When ordered RbCuCl1.5Br1.5 (Cm) is calculated with PBEsol, the density of states within about 0.2 eV of the Fermi level is 0.658 states/eV per atom.
When MnGa (P2_13) is calculated with LDA, the density of states within about 0.2 eV of the Fermi level is 0.851 states/eV per atom, the spin polarisation near the Fermi level is -42.98 % and the largest spin moment on one atom is 3.024 μB.
When NbWS4 (R3m) (at 1.5 GPa) is calculated with LDA, the density of states within about 0.2 eV of the Fermi level is 0.405 states/eV per atom.
When ordered W0.5Mo1.5N (Imm2) is calculated with r2SCAN, the density of states within about 0.2 eV of the Fermi level is 0.513 states/eV per atom.
We ran SCAN on Ca3Hf3Si2C2 (P-4m2) and found that its density of states within about 0.2 eV of the Fermi level is 0.471 states/eV per atom.
When D022 titanium trialuminide is calculated with PBEsol, the density of states within about 0.2 eV of the Fermi level is 0.444 states/eV per atom and the mean Fermi velocity is 4.563 10⁵ m/s.
When Ti4AlC2As (P-6m2) (+2% uniaxial strain along [1-100]) is calculated with r2SCAN, the density of states within about 0.2 eV of the Fermi level is 0.505 states/eV per atom, the energy relative to the unstrained cell is 2.733 meV/atom and the uniaxial stress, positive in tension is 3.787 GPa.
When GaAlPSb (R3m) (-0.75% biaxial strain in the (0001) plane) is calculated with PBEsol (remark: doubtful), the density of states within about 0.2 eV of the Fermi level is 0.034 states/eV per atom.
When C40 vanadium disilicide (-2.4% uniaxial strain along [11-20], other dimensions held) is calculated with PBEsol, the density of states within about 0.2 eV of the Fermi level is 0.584 states/eV per atom, the energy relative to the unstrained cell is 9.585 meV/atom and the uniaxial stress, positive in tension is -10.33 GPa.
When ScNbSe4 (P-6m2) is calculated with LDA, the density of states within about 0.2 eV of the Fermi level is 1.026 states/eV per atom.
When WCrSb2 (P-6m2) (on the lattice of WMoSb2) is calculated with PBE, the density of states within about 0.2 eV of the Fermi level is 0.803 states/eV per atom, the mean Fermi velocity is 2.350 10⁵ m/s, the spin polarisation near the Fermi level is -4.62 % and the largest spin moment on one atom is 2.942 μB.
When WSnS4 (P-6m2) (on the lattice of WReS4) is calculated with rVV10, the density of states within about 0.2 eV of the Fermi level is 0.212 states/eV per atom.